Calculated properties

r2SCAN meta-GGA predicts that BiCaRh [Pnma] has a volume of 23 Å³ per atom.